DFT results

With r2SCAN molecular dynamics, we obtain for a recoiling Al atom in AlAs in F-43m (bonded to 4 As, 144-atom cell at 0 K, kicked along [0.27 -0.77 1], 48° from pointing at a bonded neighbour, on a line that passes 1.0 Å from the Al atom 3.9 Å ahead) (remark: not checked against measurements; from the kinematics of one head-on collision with a free atom) an E_min of Xe ions to transfer E_d (any surviving defect) of 18.4 eV and a threshold electron energy for any lasting knock-on damage of 115 keV.

With r2SCAN molecular dynamics, we obtain for a recoiling S atom in WS2 (2H polytype, bonded to 3 W, 150-atom cell at 0 K, at r2SCAN+rVV10's lattice, kicked about 3° off [0001], 47° from pointing at a bonded neighbour, on a line that passes 0.2 Å from the S atom 3.1 Å ahead) (remark: not checked against measurements; may be off, as a trajectory didn't conserve energy well; from the kinematics of one head-on collision with a free atom) an E_min of Xe ions to transfer E_d (any surviving defect) of 54.2 eV and a threshold electron energy for any lasting knock-on damage of 368 keV.